First-principles data

RbK2TlCl4 (space group P2/m) was studied in GGA-PBEsol, where its ΔE<sub>f</sub> equals -1.7 eV atom⁻¹.
Within HSE, Ag<sub>2</sub>Te<sub>2</sub>Se (space group C2/m) is found to have a ΔE<sub>f</sub> of 0.0 eV atom⁻¹.